Computed values

With PBEsol, we obtain for In3BN2As2 in Cm a N(E) within ~0.2 eV of E_F of 0.139 states/eV per atom, a G_H of 35.59 GPa, a VRH Young's modulus of 94.39 GPa, a Hill-averaged Poisson ratio of 0.326, a speed of sound (longitudinal, polycrystalline) of 4.720 km/s and a transverse sound velocity v_t of the polycrystalline aggregate of 2.398 km/s.
With r2SCAN, we obtain for YAu2Ga3 in P6/mmm a N(E) within ~0.2 eV of E_F of 0.277 states/eV per atom, a free-carrier plasma energy averaged over all directions of 6.172 eV, a basal-plane Drude plasma energy ħω_p of 6.111 eV, a bare c-axis plasma frequency ω_p,c of 6.291 eV, a ⟨ρλ⟩ (orientational average) of 13.41 10⁻¹⁶ Ω m² and a basal-plane resistivity scaling figure of merit (ρ_0λ) of 13.23 10⁻¹⁶ Ω m².